Calculated properties

rhombohedral Pd$_{4}$Ga$_{3}$ (R$\bar{3}$, #148) by r2SCAN → interband part of Im ε(ω) at a photon energy of 0.5 eV 68, interband part of Im ε(ω) at a photon energy of 0.75 eV 62, interband part of Im ε(ω) at a photon energy of 1 eV 50, interband part of Im ε(ω) at a photon energy of 1.25 eV 38, interband part of Im ε(ω) at a photon energy of 1.5 eV 29, interband part of Im ε(ω) at a photon energy of 2 eV 15
GaTeSe2 (P1) by r²SCAN+rVV10 → energy above the convex hull 98 meV per atom, cohesive energy 3.08 eV atom⁻¹, density ρ 4.96 g/cm³, ΔE$_{f}$ with SOC -0.346 eV atom⁻¹
tetragonal AmNi$_{2}$GeP (I4mm, #107) by r2SCAN → Am 6d electron count per atom (filled states) 2.4, Am 5f electron count per atom (filled states) 6.6, mean energy of the filled americium 5f states measured from the Fermi level -0.66 eV, Ni 3d electron count per atom (filled states) 8.9, mean energy of the filled nickel 3d states measured from the Fermi level -2.18 eV, Ge 4s electron count per atom (filled states) 1.3
Sr2GeAsP (P21/m) by r²SCAN+rVV10 → mean Bader basin volume V$_{Bader}$ of Sr 20.1 Å3, mean Bader basin volume V$_{Bader}$ of Ge 22.6 Å3, mean Bader basin volume V$_{Bader}$ of As 40.3 Å3, mean Bader basin volume V$_{Bader}$ of P 31.7 Å3
monoclinic Nb$_{2}$O$_{2}$F$_{3}$ (C2/c, #15) by r2SCAN → shortest Nb–O distance 1.96 Å, shortest Nb–F distance 2.08 Å
orthorhombic Ba$_{2}$MgBiSb (Cmc2$_{1}$, #36) by r²SCAN+rVV10 → conduction-band effective mass 0.37 m₀
C18H12O4S4 (P-1) by r²SCAN+rVV10 → mean Bader charge on carbon atoms 0.14 e, mean Bader charge on hydrogen atoms 0.09 e, mean Bader charge on oxygen atoms -1.19 e, mean Bader charge on sulfur atoms 0.30 e
cubic Pu$_{3}$BiH$_{3}$ (Pm$\bar{3}$n, #223) by r2SCAN → interband part of Im ε(ω) at a photon energy of 0.5 eV 20, interband part of Im ε(ω) at a photon energy of 0.75 eV 25, interband part of Im ε(ω) at a photon energy of 1 eV 18, interband part of Im ε(ω) at a photon energy of 1.25 eV 16, interband part of Im ε(ω) at a photon energy of 1.5 eV 14, interband part of Im ε(ω) at a photon energy of 2 eV 7.3